Calculated properties

With hybrid DFT (HSE06), we obtain for monoclinic Cu2CoSnSe4 [C2, no. 5] (under biaxial strain of +3% in the (001) plane) a theoretical E_gap of 0.72 eV.

With PBE+U, we obtain for Na6Li2Ni5O10 [Cm] a net spin moment of 0.09 μ_B/atom.